Computed values

compound, symmetry, functional, electron-phonon resistivity at 300 K [μΩ·cm]
YPdIn, P-62m, r²SCAN, 51.0
Ni7Fe, "Fm-3m, cubic", PBEsol, 2.0